With r2SCAN+rVV10, we obtain for HfCl4 adsorbed on F-terminated amorphous HfO2 (6.7 F nm⁻²) (1.19 nm² of surface per supercell) (remark: not checked against measurements; includes a rearrangement of the surface; one patch of a glass that a learned potential made; the slab has a lower form) a molecular ΔE_ads (negative for binding) of -1.95 eV.
With optB88-vdW//r2SCAN+rVV10, we obtain for tetrakis(ethylmethylamido)hafnium adsorbed on a full inhibitor layer of aniline (bound by aniline → C6H6N* + ½ H2; 2.7 per nm²), less one molecule per cell, on bare (110) face of tungsten (1.48 nm² of surface per supercell) (remark: not checked against measurements) a molecular ΔE_ads (negative for binding) of -1.40 eV.
With rev-vdW-DF2//r2SCAN+rVV10, we obtain for MoCl5 adsorbed on a full inhibitor layer of iodoethane (bound by EtI → C2H5* + I*; 1.7 per nm²) on bare TiN(100) surface (1.78 nm² of surface per supercell) (remark: not checked against measurements; its electronic state is in doubt; the inhibitors move aside, over an unknown barrier) a molecular ΔE_ads (negative for binding) of -4.77 eV.
With rev-vdW-DF2//r2SCAN+rVV10, we obtain for tris(cyclopentadienyl)lanthanum adsorbed on a full inhibitor layer of (dimethylamino)trimethylsilane (bound by SiMe3(NMe2) + H* → SiC3H9* + C2H7N; 2.8 per nm²) on amorphous SiO2 surface with an OH density of 4.1 nm⁻² (1.45 nm² of surface per supercell) (remark: not checked against measurements; one patch of a glass that a learned potential made; the slab has a lower form) a molecular ΔE_ads (negative for binding) of -0.75 eV.
Calculations on bis(ethylcyclopentadienyl)ruthenium adsorbed on a full inhibitor layer of p-toluidine (bound by toluidine → C7H8N* + ½ H2; 1.9 per nm²), less one molecule per cell, on bare (0001) face of ruthenium (1.57 nm² of surface per supercell) with r2SCAN+rVV10 (remark: not checked against measurements) yield a molecular ΔE_ads (negative for binding) of -2.36 eV.
With r2SCAN+rVV10, we obtain for tetrakis(dimethylamido)hafnium adsorbed on a full inhibitor layer of butyltrihydroxysilane (bound by Si(nBu)(OH)3 → SiC4H11O3* + ½ H2; 5.4 per nm²), less one molecule per cell, on bare (111) face of copper (1.48 nm² of surface per supercell) (remark: not checked against measurements; the reference layer relaxed to a lower form) a molecular ΔE_ads (negative for binding) of -0.64 eV.